We ran GGA-PBEsol on MnPtNi2 (P4/mmm) (at 2.5 GPa) and found that its volume is 12.0 Å³/atom.